First-principles data

free-standing (-101) slab of monoclinic (P21/c) ZrO2 with 8 cation layers, 1 H2O(ads) per side per cell, cell area 35 Å²
functional: r2SCAN+rVV10
remark: not checked against measurements
change from the bulk in the spacing between cation layers 1 and 2 (counted from the surface, mean of both faces): -5.7 %
change from the bulk in the spacing between cation layers 2 and 3 (counted from the surface, mean of both faces): 3.8 %
change from the bulk in the spacing between cation layers 3 and 4 (counted from the surface, mean of both faces): 0.6 %
change from the bulk in the spacing between cation layers 4 and 5 (counted from the surface, mean of both faces): 0.1 %

SiBrI adsorbed on Si-terminated tetragonal MoSi2(112)
functional: rev-vdW-DF2
shortest bond from adsorbate Si to surface Si: 2.28 Å
shortest bond from adsorbate Si to surface Mo: 2.54 Å
Br-Si bond length within the adsorbate: 2.27 Å
Si-I bond length within the adsorbate: 2.51 Å

O vacancy filled by one H in amorphous In-Ga-Zn oxide, In:Ga:Zn atomic ratio 1:3:6
functional: DFT-r2SCAN
remark: a learned potential made the glass; not checked against measurements
standard deviation over sites of the lowest single-hop barrier (charge +1, from H on metal to a hydroxyl): 0.29 eV
standard deviation over sites of the lowest single-hop barrier (charge +1, H moves among the metals): 0.55 eV

alpha-gallium(III) oxide, Co interstitial (Co(i)), Δμi = 0 for all elements, relative to the elemental phases
functional: r2SCAN with HSE06 band edges
remark: a lower state may be missing; an unsure finite-size correction; not checked against measurements
formation energy with Fermi level in mid gap: 0.81 eV
most stable charge with Fermi level in mid gap: 3 e

interstitial F in the coincidence interface between Ta-terminated WC-type TaN(0001) and Si-terminated CoSi2(111), area per solute 0.86 nm², supercell with 7:12 surface cells, rotation angle 10.9°, in-plane strains in TaN of -2.2% and -2.2%
functional: DFT-PBEsol
remark: the same calculation in r2SCAN missed its lab check; an idealized interface, with no sites tried inside the TaN; the conductor would break within itself first
Rice-Wang change in the work of separation per solute atom (negative if embrittling) (solute on the TaN fracture surface): -3.20 eV

the gas-phase dissociative electron attachment e⁻ + AsH(tBu) → As(tBu) + H⁻
functional: CCSD(T)//ωB97X-D3(BJ)
remark: not checked against measurements
thermochemical threshold energy at 0 K: 2.17 eV

hcp ruthenium, Cr–vacancy defect pair (Cr(Ru)–v(Ru)), at the global minimum of its migration energy profile
functional: DFT-r2SCAN
remark: a rival form or path lies close; the same calculation in PBEsol missed its lab check
relaxation volume: -5.0 Å³

O2 molecule at an interstitial site in amorphous InGaZnO with an In:Ga:Zn ratio of 5:1:3
functional: HSE06 (relaxed in HSE06)
remark: a learned potential made the glass; not checked against measurements, and a related check on crystals missed; the sites that gave a value needn't be typical
standard deviation over sites beside voids of the transition level (0/-2): 0.33 eV

dissociation of adsorbed SiBr2I into SiBrI* and Br* on Si-terminated t-WSi2(112) (tetragonal)
functional: optB88-vdW//rev-vdW-DF2
remark: the same calculation in rev-vdW-DF2 missed its lab check; the saddle is mainly another motion than the bond's breaking
activation barrier from the adsorbed reactant: 0.19 eV

near-interface H_i at the GaN(0001)/pseudomorphic Al0.25Ga0.75N interface, GaN side of interface 1 ((0001) Ga face, adjoining Al0.25Ga0.75N), distance 5.3 Å, bonded neighbors 1 N for charge +1 and 3 Ga for charge -1
functional: DFT-HSE06
remark: one site in one model; this method missed its lab check
isotropic H-1 hyperfine coupling of the atom with the most spin (charge state 0): 1198.4 MHz

amorphous HfO2 on amorphous InGa3Zn2O8, mean line of the regular O atoms inside the amorphous HfO2 in a stack
functional: HSE06 ΔSCF
remark: one small model of the interface; includes this model's interface dipole
core-level O 1s binding-energy shift (relative to the mean line inside the amorphous InGa3Zn2O8): -0.86 eV

clean Si(001)-2×1, band of the rock of SiH2 bonded to two Ge (one mode per cell) at the reacting site after the step SiH2(g) → SiH2* (at neighbouring atoms of two dimers in one row (bare Ge and bare Ge)), 2.4 nm² cell
functional: rev-vdW-DF2
remark: not checked against measurements; the product may have lower forms
infrared intensity (per cell, field normal to the surface): 0.5 km/mol

wurtzite gallium nitride (P63mc, #186), O interstitial (O(i)), defect charge +1, spin moment 1 μB, scattering by free carriers excluded, direction-averaged
functional: PBEsol (partly with r2SCAN force constants) + T-matrix and Boltzmann transport
remark: the same calculation in r2SCAN missed its lab check on dopants that give free carriers; the defect's scattering is probably a little low; leaves out scattering by the defect's spin or reorientation; from a small supercell, whose images affect the defect strongly
lattice thermal conductivity at 300 K (1e17 defects/cm³): 224 W/(m K)
lattice thermal conductivity at 300 K (1e18 defects/cm³): 221 W/(m K)
lattice thermal conductivity at 300 K (1e19 defects/cm³): 199 W/(m K)
lattice thermal conductivity at 300 K (1e20 defects/cm³): 121 W/(m K)
lattice thermal conductivity at 300 K (1e21 defects/cm³): 48.6 W/(m K)

4H-SiC (P63mc) with a substitutional In concentration of 1.0×10²¹/cm³ (2.08% of C lattice sites), neutral dopant in a periodic supercell, hexagonal site with 4 Si neighbors, undoped r2SCAN lattice parameters, 3m site symmetry, without SOC
functional: HSE06 on r2SCAN geometries
remark: not checked against measurements; another form is close in energy, and other methods may prefer it
calculated mean energy of the majority-spin impurity band in the gap (above the valence band edge): 1.36 eV
calculated bottom of the majority-spin impurity band in the gap (above the valence band edge): 1.23 eV
calculated top of the majority-spin impurity band in the gap (above the valence band edge): 1.48 eV
filling of the majority-spin impurity band in the gap: 100 %
share on In of the majority-spin impurity band in the gap: 31 %
share on In's neighbors of the majority-spin impurity band in the gap: 25 %

amorphous-phase HfO2, θ(F) = 6.7 nm⁻², etch step *HfF5 + HCl(g) → *HfF5-Cl + H (on 1 O) (HCl splitting its H-Cl bond), at a site where one Hf atom starts bonded to F at 1.89, F at 2.06, F at 2.09, F at 2.15, F at 2.16, O at 1.96 Å, 1.19 nm² cell
functional: r2SCAN+rVV10
remark: one patch of a glass that a learned potential made; one site of one small amorphous model; the surface is metastable, as it has a lower form
Hf-Cl distance at the transition state (a bond that the reaction forms): 2.87 Å
Cl-H distance at the transition state (a bond that the reaction breaks): 1.43 Å
lower bound on the transition state's imaginary frequency: 172 cm-1

aqueous cleavage of the Si-O bond of Si(CH3)3-OSi(OH)3 (a cluster model of a silylated oxide or low-k film) by HF, 3 extra explicit H2O, [etchant] = 1 M, associative pathway
functional: B3LYP-D4/C-PCM
remark: this method missed its lab check
Gibbs energy rise at 25 °C (between the two points that set ωB97M-V's barrier): 123.5 kJ/mol

bare Ge(100), with buckled dimers (p(2×2)), etch step CH2F2(g) → CH2F (on 1 Ge) + F (on 1 Ge) (CH2F2 breaking its C-F bond), 1.28 nm² cell
functional: transition-state theory on r2SCAN+rVV10
remark: not checked against measurements
log10 of the rate of crossing the barrier in s⁻¹ (from the gas at 1 Torr, per free site, 25 °C): -4.2
log10 of the rate of crossing the barrier in s⁻¹ (from the gas at 1 Torr, per free site, 250 °C): -1.5
log10 of the rate of crossing the barrier in s⁻¹ (from the gas at 1 Torr, per free site, 600 °C): 0.2
log10 of the rate constant of crossing the barrier in s⁻¹ (from the adsorbed state, 25 °C): 1.2
log10 of the rate constant of crossing the barrier in s⁻¹ (from the adsorbed state, 250 °C): 5.9
log10 of the rate constant of crossing the barrier in s⁻¹ (from the adsorbed state, 600 °C): 8.4

trigonal yttrium oxyfluoride, Mg on the Y site (Mg(Y))
functional: DFT-HSE06
distance from the Mg atom to its nearest neighbour, F (charge +2): 1.98 Å
displacement of the Mg atom from the lattice site (charge +2): 0.60 Å
distance from the Mg atom to its nearest neighbour, O (charge +1): 2.01 Å
displacement of the Mg atom from the lattice site (charge +1): 0.48 Å

bare (110) face of molybdenum, reaction [C4H9S]* + Mo(NtBu)2(NMe2)2 → NMe2* + [C4H9S]Mo(NtBu)2(NMe2) (Mo(NtBu)2(NMe2)2 = bis(tert-butylimido)bis(dimethylamido)molybdenum) at a full inhibitor layer of butanethiol (bound by BuSH → C4H9S* + ½ H2; 5.9 per nm²), less one molecule per cell,, 1.54 nm² of surface per supercell
functional: r2SCAN+rVV10
remark: not checked against measurements; an inhibitor lifts off the surface, over an unknown barrier; from a constrained structure, not a true saddle; its electronic state is in doubt
activation barrier (from the adsorbed state): 6.33 eV

gaseous HfCp2Me2
functional: PBE0-D3(BJ)
dipole moment: 1.89 D
HOMO energy: -6.86 eV
calculated HOMO-LUMO gap: 6.06 eV
zero-point energy: 627.8 kJ/mol
standard entropy at 298 K: 491 J/(mol K)
harmonic wavenumber of the strongest infrared band: 828 cm-1

W(110)/amorphous HfO2/W(110) with an excess of 6.2 O atoms nm⁻², W atom (bonded to 13 W at 2.51 to 3.17 Å; 2.3 Å into the electrode from the electrode's outer plane) in a stack
functional: r2SCAN ΔSCF
remark: atoms' shifts narrowly missed their lab check; one small model of the interface; the stack has a lower, rebuilt form
core-level W 4f7/2 binding energy (from the Fermi level, calibrated to one measured line): 31.07 eV
core-level W 4f binding-energy shift (relative to the mean line inside the electrode): -0.01 eV

atomic C adsorbate on the Mo3Si(110) surface with Si termination
functional: rev-vdW-DF2
net Bader charge on the adsorbate: -1.45 e
work function change on adsorption (one adsorbate per 1.35 nm²): 0.06 eV
highest harmonic wavenumber of the adsorbate: 622 cm-1

a 5-atom Ru cluster on bare tetragonal W2N(001), of the β-Mo2N type, unreacted with the surface
functional: RPBE
remark: the same calculation in r2SCAN+rVV10 missed its lab check; a larger cell may hold a lower, longer shape; rests on an intact structure that is metastable against reacting with the surface; the surface is metastable, as it has a lower form
energy of the heaped or upright form less the flat-lying form: 0.49 eV

5-layer stack of MoS2 in AbA BaB CbC BaB AbA stacking, stacking written from the bottom layer up, anion sites capitalized
functional: optB86b-vdW
remark: not checked against measurements
calculated band gap: 0.98 eV